Computed values

- Sn2SeS in Pm: HSE06 (remark: doubtful: it includes the strain energy of another functional's geometry) energy relative to the composition-weighted average of SnSe and SnS in their Cmcm forms 3.009 meV per atom